Computed values

r²SCAN run on amorphous In-Ga-Zn oxide (In:Ga:Zn = 1:2:1), O atom (bonded to 2 Ga and 1 Zn; 2.77 Å from the defect) at interstitial H (charge -1; as a hydroxyl; nearest metals Zn at 2.3 Å, Ga at 2.6 Å, In at 2.7 Å, In at 2.7 Å and In at 2.8 Å) (remark: such values missed their lab check; a learned potential made the glass; metals trap two of the electrons, and in HSE06 such forms are almost never as stable as charge +1; includes a lasting rearrangement of the glass) finished: ¹⁷O C_Q = 4.97 MHz, EFG asymmetry parameter η = 0.51